TaNbGe4 in C2/m, no. 12 by DFT-r2SCAN => imaginary dielectric function ε_2 (interband only) at 3 eV 24, imaginary dielectric function ε_2 (interband only) at 5 eV 12